Calculated properties

Formula & Case & Method & Remark & Thermochemical onset at 0 K [eV] \\
\hline
gas-phase ion-pair formation e⁻ + Al(EtCp)Me2 → Al(EtCp)Me⁺ + CH3⁻ + e⁻ & - & CCSD(T)//ωB97X-D3(BJ) & not checked against measurements & 8.17 \\
dipolar dissociation (DD) channel e⁻ + NbF5(PH3) → F⁻ + [NbF4(PH3)]⁺ + e⁻ (gas phase) & - & CCSD(T)//ωB97X-D3(BJ) & not checked against measurements & 9.33 \\
gas-phase dissociative ionization e⁻ + TaCl4(SMe) → TaCl4 + SMe⁺ (rearranged) + 2 e⁻ & - & CCSD(T)//ωB97X-D3(BJ) & not checked against measurements & 10.67 \\
gas-phase dissociative electron attachment e⁻ + LaH(tBu)2 → LaH(tBu)⁻ + tBu & - & ωB97M-V//ωB97X-D3(BJ) & not checked against measurements & 1.81 \\
the gas-phase ion-pair formation e⁻ + BMe2(CH2SiMe3) → BMe(CH2SiMe3)⁺ + CH3⁻ + e⁻ & - & ωB97M-V//ωB97X-D3(BJ) & not checked against measurements & 9.72 \\
the gas-phase dissociative ionization e⁻ + Mn(EtCp)(OH) → Mn(EtCp) + OH⁺ + 2 e⁻ & - & ωB97M-V//ωB97X-D3(BJ) & not checked against measurements & 17.26 \\
the gas-phase dissociative ionization e⁻ + Ru(CO)(tBu-dad) → Ru(CO)⁺ + tBu-dad + 2 e⁻ & tBu-dad: 1,4-di-tert-butyl-1,4-diazabutadiene & ωB97M-V//ωB97X-D3(BJ) & not checked against measurements; far from the other functionals; a ground state's spin is unsure & 9.84 \\
dissociative electron attachment to gas-phase WOCl4(THF) yielding O⁻ and WCl4(THF) & thf: tetrahydrofuran & PBE0-D3(BJ)//ωB97X-D3(BJ) & not checked against measurements & 4.41 \\
the gas-phase dissociative ionization e⁻ + Mo(NMe2) → Mo + NMe2⁺ (rearranged) + 2 e⁻ & - & B2GP-PLYP-D3(BJ)//ωB97X-D3(BJ) & not checked against measurements & 8.06 \\
gas-phase dissociative electron attachment e⁻ + PtHMe(cod) → PtHMe⁻ + cod & cod: 1,5-cyclooctadiene & r2SCAN-D4//ωB97X-D3(BJ) & not checked against measurements & 1.84 \\
ionizing electron–LaCl2(NiPr2) collision in the gas phase that yields the LaCl2 cation, a neutral NiPr2 fragment and 2 free electrons & - & ωB97M-V//ωB97X-D3(BJ) & not checked against measurements & 9.74 \\
gas-phase dissociative electron attachment e⁻ + ZnMe(iBu) → Zn(iBu) + CH3⁻ & - & CCSD(T)//ωB97X-D3(BJ) & not checked against measurements & 3.11 \\
the gas-phase ion-pair formation e⁻ + SeCl(SMe) → SeCl⁻ + SMe⁺ (rearranged) + e⁻ & - & B2GP-PLYP-D3(BJ)//ωB97X-D3(BJ) & not checked against measurements & 7.94 \\
the gas-phase dissociative electron attachment e⁻ + TaCl5(AsH3) → TaCl4(AsH3)⁻ + Cl & - & CCSD(T)//ωB97X-D3(BJ) & not checked against measurements & 1.73 \\
gas-phase ion-pair formation e⁻ + NbF5(SMe2) → NbF4(SMe2)⁺ + F⁻ + e⁻ & - & ωB97M-V//ωB97X-D3(BJ) & not checked against measurements & 9.13 \\
the gas-phase ion-pair formation e⁻ + La(NHMe)3 → La(NHMe)2⁺ (rearranged) + NHMe⁻ + e⁻ & - & ωB97M-V//ωB97X-D3(BJ) & not checked against measurements & 7.92 \\
gas-phase dissociative electron attachment e⁻ + MgH(NEt2) → Mg(NEt2) + H⁻ & - & ωB97M-V//ωB97X-D3(BJ) & not checked against measurements & 2.39 \\
BH(NiPr2) + H⁺ + 2e⁻ channel in the electron ionization of gas-phase BH2(NiPr2) & - & r2SCAN-D4//ωB97X-D3(BJ) & not checked against measurements & 17.87 \\
gas-phase ion-pair formation e⁻ + B(OEt)3 → B(OEt)2⁺ + OEt⁻ + e⁻ & - & CCSD(T)//ωB97X-D3(BJ) & not checked against measurements & 9.92 \\
gas-phase dissociative ionization e⁻ + TiCp(NMe2) → Ti(NMe2)⁺ + Cp + 2 e⁻ & - & CCSD(T)//ωB97X-D3(BJ) & not checked against measurements & 10.54 \\
the gas-phase dissociative ionization e⁻ + GaCl2(hmds) → GaCl(hmds) + Cl⁺ + 2 e⁻ & hmds: bis(trimethylsilyl)amido & PBE0-D3(BJ)//ωB97X-D3(BJ) & not checked against measurements & 17.24 \\
gas-phase ion-pair formation e⁻ + Hf(NMe2)(OH) → Hf(OH)⁻ + NMe2⁺ (rearranged) + e⁻ & - & PBE0-D3(BJ)//ωB97X-D3(BJ) & not checked against measurements & 9.61 \\
gas-phase ion-pair formation e⁻ + P(NEt2)2(OH) → P(NEt2)(OH)⁻ + NEt2⁺ (rearranged) + e⁻ & - & PBE0-D3(BJ)//ωB97X-D3(BJ) & not checked against measurements & 7.58 \\
the gas-phase dissociative electron attachment e⁻ + YCl2(NMe2) → YCl2⁻ + NMe2 & - & PBE0-D3(BJ)//ωB97X-D3(BJ) & not checked against measurements & 2.31 \\
gas-phase dissociative ionization e⁻ + AlMe2(NC4H8) → AlMe(NC4H8)⁺ + CH3 + 2 e⁻ & ligand: pyrrolidino & CCSD(T)//ωB97X-D3(BJ) & not checked against measurements & 9.73 \\
gas-phase dissociative ionization e⁻ + FeCp(SiH3)(CO)2 → Fe(SiH3)(CO)2⁺ (rearranged) + Cp + 2 e⁻ & - & ωB97M-V//ωB97X-D3(BJ) & not checked against measurements; the double hybrid and the other functionals disagree; spin-contaminated & 11.24 \\
gas-phase dissociative ionization e⁻ + Si(OMe)3(Me-amd) → Si(OMe)2(Me-amd) + OCH3⁺ (rearranged) + 2 e⁻ & Me-amd: N,N'-dimethylacetamidinato & r2SCAN-D4//ωB97X-D3(BJ) & not checked against measurements & 11.87 \\
the gas-phase dissociative electron attachment e⁻ + Fe(acac)3 → Fe(acac)2⁻ + acac & acac: acetylacetonato & PBE0-D3(BJ)//ωB97X-D3(BJ) & not checked against measurements & 1.92 \\
gas-phase ion-pair formation e⁻ + IrCp(NCMe) → IrCp⁻ + MeCN⁺ + e⁻ & NCMe: acetonitrile & PBE0-D3(BJ)//ωB97X-D3(BJ) & not checked against measurements & 13.83 \\
dissociation of an isolated Ge(GeH3)Cl3 molecule into Ge(GeH3)Cl2 and Cl⁻ upon capture of a free electron & - & CCSD(T)//ωB97X-D3(BJ) & not checked against measurements & 0.37 \\
gas-phase dissociative ionization e⁻ + AsMe2(OiPr) → AsMe(OiPr) + CH3⁺ + 2 e⁻ & - & PBE0-D3(BJ)//ωB97X-D3(BJ) & not checked against measurements & 12.61 \\
gas-phase dissociative electron attachment e⁻ + Hf(OMe)4(py) → Hf(OMe)4⁻ + pyridine & py: pyridine & r2SCAN-D4//ωB97X-D3(BJ) & not checked against measurements & 1.28 \\